DFT results

1. C14H14Cl2N2O4Pt (C2/c): HSE06+D3 (remark: doubtful) hole conductivity effective mass (directional harmonic mean) 9.216 m_e
2. zincblende MnTe, under biaxial strain of +1.5% in the (111) plane: HSE06 hybrid DFT maximum local spin moment 4.540 μB [experimental value: unstrained MnTe (NiAs type, P63/mmc): ordered moment 5 μB (for Mn)]
3. CsBiS2 (R3m), fixed RbBiS2 cell: TM calculated lowest direct band-gap energy E_dir 1.536 eV [experimental value: unstrained CsBiS2 (β, CsSbS2 type, P21/c): band gap 1.43 eV]
4. Zr6CSb (R-3): HSE06 hybrid DFT volume 20.9 Å³/atom